## HfTiSSe<sub>3</sub> (space group P3m1)
PBE+D3(BJ) results
lattice constant a: 3.576 Å
lattice constant c: 11.79 Å

## intermetallic Fe<sub>2</sub>CoNi (space group Pmmm)
EAM (force field) results
lowest optical phonon at the zone centre (negative if imaginary): 84.33 cm⁻¹

## iron vanadium silicide FeVSi<sub>2</sub> (space group P2<sub>1</sub>), (100) facet, film thickness 4.6 Å
PET-OMat-S (machine-learned potential) results
surface energy: 1.8 J/m²

## Mo<sub>2</sub>SeTe<sub>3</sub> (space group Pmn2<sub>1</sub>), nanosheet, thickness 1 layer
vdW-DF-cx results
remark: doubtful
electron affinity: 3.8 eV

## hafnium molybdenum arsenide HfMoAs<sub>2</sub> (space group Imm2), antimony-on-arsenic substitution (next to 2 Hf and 4 Mo), substituted fraction x = 1/18
DFT-PBEsol results
lattice constant a: 3.352 Å
lattice constant b: 3.558 Å
lattice constant c: 11.74 Å
mean distance from the doped site to its 6 nearest neighbours: 2.726 Å
change in volume per atom: 1.115 %

## NiSi2, (111) film, about 12 Å thick, with Cu for the outermost Si
revPBE results
work function: 3.7 eV

## PdPt5Ge3 (space group Amm2), (010) surface, 5.9 Å film
DFT (LDA) results
computed band gap: 0.0 eV

## Pd3In (space group Pm-3m), (111) surface, 9.1 Å film
DFT (LDA) results
surface energy: 1.5 J/m²